DFT results

transition-state theory on rev-vdW-DF2//r2SCAN+rVV10 gives triethylaluminium adsorbed on a full inhibitor layer of (dimethylamino)trimethylsilane (bound by SiMe3(NMe2) + H* → SiC3H9* + C2H7N; 2.8 per nm²), less one molecule per cell, on amorphous SiO2 with 4.1 OH per nm² (1.45 nm² cell, gas at 10 Pa) (remark: not checked against measurements; one patch of a glass that a learned potential made; the slab has a lower form; with estimated vibrations) a log10(θ) at adsorption-desorption equilibrium for the intact molecule, 250 °C, reactions ignored of -7.0.